{"formula": "TS1 for Ta-O cleavage of TaO(OH)2-OTaO(OH)2 (Ta2O5 cluster model) by aqueous F⁻", "case": "4 further explicit waters, etchant at 1 mol/L, a path on which the metal first binds the new group; at this point: Ta-F forms", "xc": "B3LYP-D4/C-PCM", "Ta-O distance (bond to the leaving group) [Å]": 1.958, "magnitude of the imaginary frequency [cm-1]": 71, "Ta-F distance (forming bond) [Å]": 3.112, "angle between the forming bond and the bond to the leaving group [degrees]": 82}
{"formula": "amorphous In-Ga-O with In:Ga = 3:1", "case": "O atom (neighbours In at 2.06 Å (which has 5 O), In at 2.09 Å (4 O), In at 2.14 Å (6 O); 3.53 Å from the defect) at an O vacancy (charge +2; the missing O was bonded to 3 In; nearest metals In at 2.5 Å, In at 2.6 Å, In at 2.9 Å, Ga at 3.1 Å and In at 3.2 Å), spectral broadening 1 eV, measured ZnO peak used as the energy calibration standard", "xc": "r2SCAN with a full core hole", "remark": "such values missed their lab check; a learned potential made the glass; includes a lasting rearrangement of the glass", "onset of the O K-edge absorption (where the cross-section reaches 0.25 Mb) [eV]": 531.05, "centroid of the O K-edge absorption (over 528 to 548 eV) [eV]": 538.28, "peak energy of the O K-edge absorption (1st of 5 peaks) [eV]": 532.7, "peak energy of the O K-edge absorption (2nd of 5 peaks) [eV]": 536.1, "peak energy of the O K-edge absorption (3rd of 5 peaks) [eV]": 540.9, "peak energy of the O K-edge absorption (4th of 5 peaks) [eV]": 544.4}
{"formula": "amorphous Ga-Zn-O with Ga:Zn = 5:1", "case": "O atom (bonded to 2 Ga and 1 Zn at 1.83 to 2.00 Å) (the higher in coupling of 2 such), undefected host, quenched structure no. 5", "xc": "HSE06 on r2SCAN geometries", "remark": "such values missed their lab check; a learned potential made the glass", "quadrupole coupling C_Q of ¹⁷O [MHz]": 6.48}
{"formula": "the reaction cyclo[CH(SiCl)CHCHCHCH]* → (Cp)* + SiCl* on Si-terminated HfSi(210) (axes b < c < a)", "xc": "rev-vdW-DF2", "remark": "this method missed its lab check; the saddle has no imaginary mode on a rigid slab", "activation barrier from the adsorbed reactant [eV]": 0.59}
{"formula": "cubic AlOs", "sg": "Pm-3m, No. 221", "case": "freestanding (100) thin film (t = 0.75 nm), 5-atomic-layer slab, Al termination on both surfaces, 300 K, current ∥ [010]", "xc": "PBEsol on rescaled r2SCAN geometries", "remark": "not checked against measurements", "ballistic conductance per width (Fermi level shifted by -0.2 eV) [G₀/nm]": 7.55, "ballistic conductance per width (Fermi level shifted by -0.1 eV) [G₀/nm]": 6.28, "ballistic conductance per width (Fermi level shifted by +0.1 eV) [G₀/nm]": 5.16, "ballistic conductance per width (Fermi level shifted by +0.2 eV) [G₀/nm]": 4.57}
{"formula": "monoclinic ZrO2", "sg": "P21/c", "case": "interstitial N, net spin 1 μB at charge -2 and 0 μB at charge -3", "xc": "HISS", "remark": "one charge is never the lowest (negative U); this method missed its lab check", "transition level above valence band (-2/-3) [eV]": 3.58, "transition level below conduction band (-2/-3) [eV]": 2.55}
{"formula": "a bilayer of H-MoSTe (S-Mo-Te from the bottom) midway between AbA BaB and AbA CbC stacking", "case": "sites lettered from the bottom, anions in capitals", "xc": "optB86b-vdW", "remark": "not checked against measurements; rough, as the gap is nearly or fully closed; sensitive to the choice of valence shells", "energy relative to AbA BaB stacking [meV per unit cell]": 26.84, "interlayer spacing between the facing atomic planes [Å]": 3.356}
{"formula": "freestanding (100)-oriented Hf0.5Zr0.5O2 thin film 6 cation layers thick, cut from the ferroelectric orthorhombic Pca2_1 phase", "case": "polar c axis, alternate Hf and Zr layers, 1 × 2 in-plane cell, bare surfaces, 2 In-for-Hf substitution and 1 O vacancy per 51 Å² cell, dopants in the outermost cation plane at the face that had the lower vacuum level before doping", "xc": "r2SCAN+rVV10", "remark": "this method missed its lab check; the doped film is only metastable; the doped film is only metastable with the dopants in the middle; includes a rearrangement of a face with the dopants in the middle", "segregation energy from the film's middle (negative if favorable) [eV per In]": -0.634}
{"formula": "2H-MoTe2 (P63/mmc) doped on the Te site to N/(N + Te) = 6.25% (1.6×10²¹ cm⁻³)", "case": "bulk layered material, ordered neutral dopants, lattice constants fixed at pristine r2SCAN+rVV10 values, SOC neglected", "xc": "LAK on r2SCAN+rVV10 geometries", "remark": "not checked against measurements", "shift on doping of the lowest level into which the conduction band edge splits [eV]": 0.145, "spectral weight of the lowest level into which the conduction band edge splits [%]": 59, "shift on doping of the second-lowest level into which the conduction band edge splits [eV]": 0.332, "spectral weight of the second-lowest level into which the conduction band edge splits [%]": 8}
{"formula": "gas-phase reaction Cu(hfac)(NCMe) → Cu(hfac) + MeCN", "case": "NCMe: acetonitrile, hfac: hexafluoroacetylacetonato", "xc": "a collision-limit estimate on ωB97M(2)//PBE0-D3(BJ)", "remark": "not checked against measurements", "log10 of an upper bound on the high-pressure rate constant in s⁻¹ (200 °C)": 0.7, "log10 of an upper bound on the high-pressure rate constant in s⁻¹ (300 °C)": 3.6, "log10 of an upper bound on the high-pressure rate constant in s⁻¹ (400 °C)": 5.6}
{"formula": "hydrogen interstitial (H_i) in a-In-Sn-Zn-O with In:Sn:Zn = 3:1:2", "case": "realization no. 3 of the 145-atom cell", "xc": "HSE06 hybrid DFT", "remark": "a learned potential made the glass; the activation energy is too high, to judge by measurements on In-Ga-Zn oxides", "long-range migration barrier from the deepest site (charge +1) [eV]": 1.16}
{"formula": "aqueous acid attack by H3O⁺ on cluster-modeled ZrO2 (Zr(OH)3-OZr(OH)3) with hydrolytic Zr-O bond rupture", "case": "with 2 extra water molecules treated explicitly, 1 mol L⁻¹ etchant, via hydrolysis", "xc": "ωB97M-V/SMD//B3LYP-D4", "remark": "this method missed its lab check; the metal has fewer neighbors than in many solids, so may react far more easily than its film; the metal may hold too few waters; ωB97M-V's barriers on metals are below measured ones; forms with a further bridge, which can be much lower, were left out", "Gibbs energy barrier at 25 °C (largest rise from the reactants or any minimum reached first) [kJ/mol]": 46.6, "log10 of the Eyring rate per bond in s⁻¹ (25 °C, 1 mol/L of etchant)": 4.6}
{"formula": "hydrogen-terminated silicon (111) with one hydrogen atom on each outermost silicon atom", "case": "C atom (in C2H2F3O2; bonded to 3 F and C) of reacted CF3COOH (turned into C2H2F3O2 (with H from the slab, on Si)), coverage = 0.87/nm2", "xc": "PBEsol ΔSCF on r2SCAN+rVV10 geometries", "remark": "not checked against measurements; other products may be lower", "core-level C 1s binding-energy shift (relative to C bonded to 3 F and C in gaseous CF3COOH) [eV]": -2.09}
{"formula": "surface-fluorinated monoclinic HfO2(-111) (F areal density 18.3 nm⁻²)", "case": "one impact of a neutral 50 eV Xe atom, projectile launched perpendicular to the surface, aimed to miss fluorine at height 1.0 Å by 1.14 Å and hafnium at depth 0.5 Å by 1.30 Å, 0 K substrate, negative depths lie above the highest host atom", "xc": "r2SCAN molecular dynamics", "remark": "one trajectory, not a mean", "gain in potential energy (at 1.3 fs) [eV]": -0.02, "gain in potential energy (at 8.9 fs) [eV]": 0.07, "gain in potential energy (at 16.5 fs) [eV]": 0.97, "gain in potential energy (at 24.3 fs) [eV]": 4.39, "gain in potential energy (at 32.6 fs) [eV]": 7.51, "gain in potential energy (at 41.6 fs) [eV]": 16.57}
{"formula": "SiH2Cl2/Si-terminated TaSi2(10-12) with an Cl precoverage of 9.2 nm⁻²", "case": "slab cell with a surface area of 1.53 nm²", "xc": "rev-vdW-DF2", "remark": "the surface itself rearranges; the layer rearranges into a lower form than its reference; it may split as it lands; may include a further rebuilding of the surface; the layer is metastable", "net Bader charge on the adsorbate [e]": 0.00, "work function change on adsorption [eV]": 0.01, "highest harmonic wavenumber of the adsorbate [cm-1]": 2227}
{"formula": "Si-O bond scission in Si(CH3)2(OH)-OSiH3 (low-k OSG cluster model) by aqueous HF in the presence of HCl", "case": "associative route in 1 M pre-associated etchant with 3 extra explicit solvent waters", "xc": "r2SCAN-D4/SMD//B3LYP-D4", "remark": "this method missed its lab check; the change with temperature is unreliable", "log10 of the Eyring rate per bond in s⁻¹ (80 °C, 1 mol/L of preassociated etchant)": 1.7}
{"formula": "Ru(0001), with a quarter layer of O in hcp hollows (2×2)", "case": "band of the umbrella of CH3 bonded to Ru (one mode per cell) at the reacting site after the step Pt(MeCp)Me3 → Pt(MeCp)Me2* + Me*, 1.0 nm² cell", "xc": "rev-vdW-DF2", "remark": "such values missed their lab check in r2SCAN+rVV10; the product may have lower forms", "harmonic wavenumber [cm-1]": 1119}
{"formula": "amorphous Ga-Zn-O with Ga:Zn = 1:2", "case": "Zn atom (bonded to 4 O; 3.52 Å from the defect) at an O vacancy holding one H (charge +1; as H on metal; the missing O was bonded to 1 Ga and 2 Zn; nearest metals Ga at 1.7 Å, Zn at 2.0 Å, Zn at 2.1 Å, Ga at 3.0 Å and Zn at 3.4 Å)", "xc": "r2SCAN meta-GGA", "remark": "such values missed their lab check; a learned potential made the glass", "quadrupole coupling C_Q of ⁶⁷Zn [MHz]": 22.2, "field-gradient asymmetry η": 0.47}
{"formula": "4H-SiC", "sg": "P63mc", "case": "Be on Si's site, 4H polytype, charge -1, spin 1/2, on the hexagonal site of Si, about Cs symmetry, nucleus: Si with 4 C at 1.85 to 1.90 Å, 1.85 Å from the atom with the most spin, mean of 2 alike", "xc": "DD-PBE0 on HSE06 geometries", "remark": "the isotropic part lacks core polarization", "isotropic ²⁹Si hyperfine coupling a [MHz]": 24.1, "axial ²⁹Si hyperfine coupling b (A∥ = a + 2b) [MHz]": 0.67}
{"formula": "amorphous oxide with a metal composition of In:Ga:Zn = 2:1:3", "case": "O atom (neighbours In at 2.03 Å (which has 6 O), In at 2.08 Å (5 O), In at 2.08 Å (6 O)), pristine, quenched model 4, 1 eV broadening, energies calibrated against the measured ZnO peak", "xc": "LAK with a full core hole on r2SCAN geometries", "remark": "not checked against measurements; a learned potential made the glass", "peak cross-section of the O K-edge absorption (1st of 2 peaks) [Mb]": 1.05, "peak cross-section of the O K-edge absorption (2nd of 2 peaks) [Mb]": 0.77}
{"formula": "cubic boron nitride", "sg": "F-43m, No. 216", "case": "tungsten interstitial (W_i), neutral charge state", "xc": "r2SCAN + T-matrix and Boltzmann transport", "remark": "this method missed its lab check; rough, as it's largely extrapolated to long waves", "lattice thermal conductivity at 300 K (1e21 defects/cm³) [W/(m K)]": 35.4}
{"formula": "aqueous reaction ZrF3-OSi(OH)3 + HCl (Zr–O cleavage, Zr silicate cluster model)", "case": "3 more waters included explicitly, 1 mol dm⁻³ etchant with its components already associated, metal first takes up the new ligand", "xc": "LC-ωPBE-D3(BJ)/SMD//B3LYP-D4", "remark": "this method missed its lab check; the change with temperature is unreliable; the metal has fewer neighbors than in many solids, so may react far more easily than its film; the metal may hold too few waters; ωB97M-V's barriers on metals are below measured ones; forms with a further bridge, which can be much lower, were left out", "log10 of the Eyring rate per bond in s⁻¹ (80 °C, 1 mol/L of preassociated etchant)": 6.4}
{"formula": "orthorhombic zirconium disilicide", "sg": "Cmcm, No. 63", "case": "freestanding (001) thin film (t = 1.83 nm), 10-atomic-layer film with current flowing along [100] at 300 K", "xc": "r2SCAN meta-GGA", "remark": "not checked against measurements", "ballistic conductance per width [G₀/nm]": 5.85, "ballistic conductance per cross-sectional area [×10¹⁵ S/m²]": 0.247, "ratio to the bulk's ballistic conductance per area": 0.746, "ratio to the bulk's conductivity (at the same constant relaxation time)": 0.465}
{"formula": "surface reaction (CH3)2NNH2(ads) → N(CH3)2(ads) + NH2(ads) on CO-covered Rh(111) (9.9 CO per nm²)", "case": "slab cell with a surface area of 1.01 nm²", "xc": "r2SCAN+rVV10//rev-vdW-DF2", "remark": "the same calculation in rev-vdW-DF2 missed its lab check on clean surfaces' barriers; the surface itself rearranges; the energy of spin polarization is rev-vdW-DF2's; the layer rearranges into a higher form than its reference, and a lower one may exist; the saddle is mainly another motion than the bond's breaking; the slab's lower magnetic state isn't used", "activation barrier from the adsorbed reactant [eV]": 1.87, "energy of the transition state less that on the clean surface, both relative to the gas [eV]": 1.23}
{"formula": "NH2/NH-terminated β-Si3N4(0001) (6.0 NH2 nm⁻², 6.0 NH nm⁻²)", "case": "band of the antisymmetric N-H stretch of weakly hydrogen-bonded NH2 bonded to Si (5 modes per cell) at the reacting site before the step N-MoF5* + N2H4 → N-MoF4(NHNH2)* + HF (earlier: MoF6 binds at N-H and loses F as HF; one surface proton had also moved), 1.5 nm² per periodic cell", "xc": "DFT (PBEsol)", "remark": "not checked against measurements; rough, from few k-points", "infrared intensity (per cell, summed over both in-plane directions) [km/mol]": 480}
{"formula": "WC-type tantalum nitride", "case": "palladium–vacancy defect pair (PdTa–VTa), lowest-energy structure on the migration pathway", "xc": "RPBE", "remark": "a rival form or path lies close; not checked against measurements", "relaxation volume [Å³]": -1.9}
{"formula": "glassy GeS2", "case": "one HF molecule, at one cell's lowest site, centred 3.04 Å from the nearest atom of the undisturbed glass, closest contacts H to S 2.14 Å and H to Ge 3.05 Å", "xc": "r2SCAN on r2SCAN+rVV10 geometries", "remark": "not checked against measurements; a learned potential made the glass", "solution energy (from the free gas, negative if bound) [eV]": -0.33}
{"formula": "amorphous In-Ga-O with In:Ga = 2:1", "case": "O atom (bonded to 2 In and 1 Ga at 1.88 to 2.24 Å), undefected host, quenched structure no. 6", "xc": "HSE06 on r2SCAN geometries", "remark": "such values missed their lab check; a learned potential made the glass", "quadrupole coupling C_Q of ¹⁷O [MHz]": 4.62}
{"formula": "HCOOH* decomposition to COOH* + H* over Ir(111) in the presence of coadsorbed ethylcyclopentadienyl (EtCp) at 1.2 nm⁻²", "case": "slab cell with a surface area of 1.61 nm²", "xc": "harmonic transition-state theory on optB88-vdW//rev-vdW-DF2", "remark": "the same calculation in rev-vdW-DF2 missed its lab check on clean surfaces' barriers; any barrier to entering the layer is left out", "log10 of the reaction probability per collision from the gas (300 °C, if the layer doesn't block it)": -4.2}
{"formula": "scission of the Si–O bond of Si(CH2CH2CF3)(OH)2-OSiH3, a cluster model of a low-κ film or a silane monolayer, by HF together with H3O⁺ in water", "case": "associative route in 1 M pre-associated etchant with 3 extra explicit solvent waters", "xc": "r2SCAN-D4/SMD//B3LYP-D4", "remark": "this method missed its lab check", "Gibbs energy of the fourth transition state relative to the separated reactants (Si-O breaks, 25 °C) [kJ/mol]": 49.9, "Gibbs energy of the product complex relative to the separated reactants (25 °C) [kJ/mol]": 17.8}
{"formula": "hexagonal titanium silicon carbide", "sg": "P63/mmc, No. 194", "case": "vacancy-mediated migration of gold, replacing silicon, with a silicon-site vacancy as its partner", "xc": "PBEsol on r2SCAN geometries", "remark": "not checked against measurements", "solute-vacancy binding energy (positive if they attract) [eV]": 0.00}
{"formula": "clean Si(001)-(2×1) capped with a single atomic layer of Sb", "case": "neutral Te atom on Si's site, in-plane supercell area 2.36 nm²", "xc": "rev-vdW-DF2//r2SCAN+rVV10", "remark": "r2SCAN+rVV10 missed its lab check", "segregation energy from the ninth atomic layer to the second atomic layer (negative if favourable) [eV]": -0.79, "segregation energy from the ninth atomic layer to the third atomic layer (between the dimer rows) (negative if favourable) [eV]": -0.08, "segregation energy from the ninth atomic layer to the fourth atomic layer (under a dimer row) (negative if favourable) [eV]": 0.23, "segregation energy from the ninth atomic layer to the sixth atomic layer (negative if favourable) [eV]": -0.05}